| crystal | case | functional | remark | thermodynamic charge transition level ε(+5/+4) above the valence-band maximum of bixbyite In2O3 [eV] | thermodynamic charge transition level ε(+4/0) above the valence-band maximum of bixbyite In2O3 [eV] |
|---|---|---|---|---|---|
| substitutional N on the O site near the amorphous Al2O3/bixbyite In2O3(001) interface | 2.5 Å past interface 1 into the bixbyite In2O3 | TASK | one site in one model; includes a wider rearrangement of the stack; an unsure charge correction; the same calculation in HSE06 missed its lab check | 0.38 | 0.85 |